First-principles data

Calculations on Cu7Al2Ga2 [P-6m2] (+3% uniaxial strain along [1-100]) with GGA-PBE yield an average transverse strain of -0.851 %. Calculations on marcasite-type RuP2 with r²SCAN yield an average electron effective mass of 0.69 mₑ. Calculations on CoCu3 [Cmmm] (+3% uniaxial deformation along [100]) with GGA-PBEsol yield a DOS within ~0.2 eV of EF of 0.694 states/eV per atom, a mean Fermi velocity ⟨vF⟩ of 3.333 10⁵ m/s, a spin polarization near the Fermi level of -51.28 %, a max. atomic spin moment ms of 1.356 μ_B, a strain energy per atom of 4.682 meV/atom and an applied uniaxial stress (σ > 0 for tension) of 4.686 GPa. Calculations on Sr2GaSbO6 [P4/mcc] with vdW-DF-cx yield an average electron effective mass of 0.29 mₑ. With GGA-PBE, we obtain for ZrVC2 [C2/m] (+0.8% uniaxial strain along [100]) a computed electronic band gap of 0.00 eV. Calculations on Mo3AlC2 MAX phase with SCAN (remark: doubtful: it includes the strain energy of another functional's geometry) yield a ΔHf of -0.03 eV atom⁻¹. Calculations on ordered In0.1Ga0.1Al0.8As [Cm] with PBE+D3(BJ) yield a computed Eg (direct) of 1.171 eV. Calculations on a two-dimensional (2D) nanosheet of NbWS4 (lattice fixed to that of NbWSe4) with r²SCAN yield a computed electronic band gap of 0.00 eV. With GGA-PBE, we obtain for Ni2Cu5 [C2/m] an average volume per atom of 11.7 Å³ per atom. With AM05, we obtain for ordered CdSe0.5Te0.5 [P3m1] (remark: without LO-TO splitting) a top zone-centre optical mode of 178 cm^-1. Calculations on GeBi4Te7 [P-3m1] (+0.5% isotropic strain within the (0001) plane) with GFN1-xTB (tight binding) yield an average volume per atom of 29.0 Å³ per atom. With WC, we obtain for CuAu-type PtNi (at p = 4 GPa) a DOS within ~0.2 eV of EF of 1.915 states/eV per atom.